Calculated properties

Sr3Ga2As4 (space group No. 12) was studied in PET-OMat-S (machine-learned potential), where its enthalpy of formation equals -0.81 eV/atom.